Simulation summary

DFT-PBEsol run on CsCl-type RuAl Σ3 (44-5)/(-2-27)[1-10] asymmetric tilt grain boundary (remark: not checked against measurements) finished: EGB = 0.895 J/m²